Calculations on a Ga atom (neighbours O at 1.83, 1.83 and 1.85 Å; H at 1.69 Å; nearest metal Zn at 3.02 Å; 1.69 Å from the defect) at an O vacancy holding one H (charge 0; as H on metal; the missing O was bonded to 1 Ga and 3 Zn; nearest metals Zn at 1.8 Å, Ga at 1.9 Å, Zn at 2.2 Å, Zn at 2.7 Å and Zn at 3.5 Å) in amorphous In-Ga-Zn oxide (In:Ga:Zn = 1:3:6) with LAK on r²SCAN geometries (remark: not checked against measurements; a learned potential made the glass; it may ionize in a larger cell; the isotropic part lacks core polarization; this form is never the stable one in HSE06) yield an a_iso for ⁶⁹Ga of 270 MHz, a smallest-magnitude ⁶⁹Ga A-tensor principal value of 252 MHz, a principal value of A(⁶⁹Ga) with the second-largest magnitude of 253 MHz and a ⁶⁹Ga hyperfine tensor eigenvalue of greatest magnitude of 304 MHz.

With r²SCAN+rVV10, we obtain for the reaction N-H* + Hf(NMe2)4 → N-Hf(NMe2)3* + HNMe2 (Hf(NMe2)4 = tetrakis(dimethylamido)hafnium) at a full inhibitor layer of (dimethylamino)trimethylsilane (bound by SiMe3(NMe2) + H* → SiC3H9* + C2H7N; 2.0 per nm²) on β-Si3N4(0001) with 6.0 OH and 6.0 NH per nm² (1.50 nm² cell) (remark: not checked against measurements; from a constrained structure, not a true saddle; the slab has a lower form) a TS energy relative to separated reactants of 5.12 eV, an ETS − EIS, with the adsorbed state as initial state (IS) of 5.68 eV and a ΔETS, inhibited minus uninhibited surface, each at its best site of 5.47 eV.

With DFT (r2SCAN), we obtain for oxygen-vacancy–hydrogen complex near the amorphous SiO2/amorphous InGaZnO4 interface (model no. 2) (in the amorphous InGaZnO4, 0.5 Å away from interface 2) (remark: one site in one model; the defect moves or rebonds away from this site; a lower structure may be missing; the passivant doesn't stay bonded at the defect; includes a wider rearrangement of the stack; not checked against measurements) an energy released on binding a free H atom, with the Fermi level at the valence-band maximum of amorphous InGaZnO4 of 3.58 eV and a binding energy with respect to atomic H (positive = exothermic binding) at EF = EV + Eg/2 of amorphous InGaZnO4 of 2.83 eV.

With DFT (r2SCAN), we obtain for an O atom (bonded to 1 In and 2 Ga; 2.64 Å from the defect) at interstitial H (charge +1; as a hydroxyl; nearest metals Ga at 2.4 Å, Ga at 2.4 Å, Zn at 2.4 Å, Ga at 2.7 Å and Zn at 2.8 Å) in amorphous In-Ga-Zn-O (In:Ga:Zn = 1:2:1) (remark: such values missed their lab check; a learned potential made the glass; the sign means little, as η is near 1) a ¹⁷O quadrupole coupling constant (C_Q) of 5.18 MHz and an asymmetry parameter η of the electric field gradient tensor of 0.96.

With ωB97M-V/C-PCM//B3LYP-D4, we obtain for aqueous Ta-O scission with HBr as the etching species (TaO(OH)2-OTaO(OH)2 cluster for Ta2O5) (3 extra explicit H2O, [preassociated etchant] = 1 M, via initial coordination of the entering group to the metal) (remark: this method missed its lab check; the metal has fewer neighbors than in many solids, so may react far more easily than its film; the metal may hold too few waters; ωB97M-V's barriers on metals are below measured ones; forms with a further bridge, which can be much lower, were left out) a ΔG‡(25 °C, largest rise from reactants or any earlier minimum, incl. off-path) of 81.7 kJ mol⁻¹ and a log10(k_Eyring/s⁻¹) per bond at 25 °C with 1 mol/L pre-associated etchant of -1.5.

With rev-vdW-DF2//r²SCAN+rVV10, we obtain for the reaction Si-H* + Mo(cht)(CO)3 → Si-Mo(CO)3(cht·H)* (Mo(cht)(CO)3 = tricarbonyl(cycloheptatriene)molybdenum) on H-terminated Si(100)-(2×1), one H per surface dimer atom (lateral cell area: 1.18 nm²) (remark: r2SCAN+rVV10 missed its lab check on barriers) an ETS − EIS, with the adsorbed state as initial state (IS) of 1.02 eV and a TS energy relative to separated reactants of 0.51 eV.

With ωB97M-V/SMD//B3LYP-D4 with 12 explicit outer waters plus a DLPNO-CCSD(T) correction found without them, we obtain for the aqueous equilibrium [TiO(C2H5NO2)(H2O)4]²⁺ ⇌ [Ti(C2H5NO2)(OH)3(H2O)2]⁺ + H⁺ (ligand, in any protonation state: glycinate) (remark: the same calculation in ωB97M-V/SMD missed its lab check; the method's mean absolute error on like measurements is 1.9 log units) a negative base-10 logarithm of the acid dissociation constant at 25 °C of 11.7.

With DFT (r2SCAN), we obtain for shear displacement of 1/6[11-2] across the (111) slip plane in aluminum (space group No. 225) (2% biaxial tensile strain in the plane) a Burgers vector magnitude of the slip of 1.664 Å.

With RPBE, we obtain for a S dopant on a Ti site (S_Ti) in B1 titanium carbide (remark: not checked against measurements) a relaxation volume ΔV_rel of 2.7 Å3, a dE_f/dε for biaxial strain in the (001) plane, tension positive of -61 meV/% and a strain derivative of the defect formation energy under uniaxial tension along [100] of -25 meV/%.

Calculations on the reaction [C2H5O]* + Hf(NMe2)4 → NMe2* + [C2H5O]Hf(NMe2)3 (Hf(NMe2)4 = tetrakis(dimethylamido)hafnium) at a full inhibitor layer of ethanol (bound by EtOH → C2H5O* + ½ H2; 5.4 per nm²) on clean (0001) surface of cobalt (lateral cell area: 1.47 nm²) with rev-vdW-DF2//r²SCAN+rVV10 (remark: not checked against measurements; an unconfirmed saddle) yield a TS energy relative to separated reactants of 1.77 eV and an ETS − EIS, with the adsorbed state as initial state (IS) of 2.35 eV.

Calculations on the aqueous oxidation of the Ge-Si bond of GeH-Si at a corner of a ten-atom cage cut from silicon and capped with H, as on a (111) face, with Si elsewhere (a cluster model of SiGe) by peracetic acid (3 more waters included explicitly, 1 mol dm⁻³ etchant, oxidation proceeds stepwise) with ωB97M-V/SMD//B3LYP-D4 (remark: this method missed its lab check; ωB97M-V's barriers for Ge and SiGe are far above those from measured etch rates) yield a ΔG‡ at 25 °C (maximum rise in G from the reactants or any prior minimum) of 115.3 kJ mol⁻¹, a log10 of the pseudo-first-order Eyring rate constant per bond in s⁻¹ at 25 °C and 1 mol/L etchant of -7.4 and an Eyring log(k2/M⁻¹ s⁻¹) per bond at 25 °C and infinite dilution of -7.4.

Calculations on a P dopant on an Al site (P_Al) in wurtzite aluminum nitride (charge +1, spin 1/2, about Cs symmetry, nucleus: Al with 4 N at 1.86 to 1.93 Å, 3.15 Å from the atom with the most spin, mean of 2 alike) with r²SCAN on HSE06 geometries (remark: this charge is never the stable one; the isotropic part lacks core polarization) yield an isotropic ²⁷Al HFCC of 26.6 MHz and a ²⁷Al anisotropic hyperfine constant b (A∥ = a + 2b) of 1.98 MHz.

Calculations on the reaction SiCH3* + H* → CH4* + Si* on Si-terminated C54-TiSi2(111) with harmonic transition-state theory on rev-vdW-DF2 (remark: this method missed its lab check on barriers) yield a log10 of the forward rate coefficient in s⁻¹ per surface site at 200 °C, for unit coverages of the reactants of -9.3, a log10 of the forward rate coefficient in s⁻¹ per surface site at 300 °C, for unit coverages of the reactants of -5.3 and a log10 of the forward rate coefficient in s⁻¹ per surface site at 400 °C, for unit coverages of the reactants of -2.5.

Calculations on a freestanding (110)-oriented ZrO2 thin film 8 cation layers thick, cut from the ferroelectric orthorhombic Pca2_1 phase (c-axis polarization, NH-for-O substitution on both sides of the slab (1 per side, cell area 37 Å²)) with r²SCAN+rVV10 (remark: not checked against measurements; sensitive to the arrangement of H; the k-mesh can miss a band edge) yield a mean electron affinity χ of the two faces, referenced to the bulk conduction band minimum of 1.64 eV.

Calculations on the reaction HfCp(NMe2)3 → C11H22HfN3* + H* (by C-H scission; HfCp(NMe2)3 = (cyclopentadienyl)tris(dimethylamido)hafnium) at a full inhibitor layer of pyrrole (bound by pyrrole → C4H4N* + ½ H2; 4.0 per nm²) on bare Cu(111) (1.48 nm² cell) with rev-vdW-DF2//r²SCAN+rVV10 (remark: not checked against measurements; a product has no bond to the surface, and might desorb; the inhibitors move aside, over an unknown barrier) yield a reaction energy from the separated reactants to the adsorbed products of -0.29 eV.

Calculations on the reaction HfCl4 → HfCl3* + Cl* (dissociative adsorption) on clean GaAs(110) (1.35 nm² slab cell) with HSE06-D3(BJ)//r²SCAN+rVV10 (remark: r2SCAN+rVV10 missed its lab check on barriers) yield a surface reaction barrier from the adsorbed reactant, E_act of 0.45 eV, a transition state energy with respect to the isolated reactants of -1.07 eV, a reverse activation energy from an intermediate of 0.36 eV and an overall energy barrier (largest rise from any state to a later one) of 0.45 eV.